| Formula | Symmetry | Theory | Remark | Energy of mixing ΔE_mix (reference states: WC and MoC, both in space group P-6m2) [meV per atom] |
|---|---|---|---|---|
| MoW2C3 (molybdenum tungsten carbide) | #155 | r2SCAN | doubtful: it includes the strain energy of another functional's geometry | -0.181 |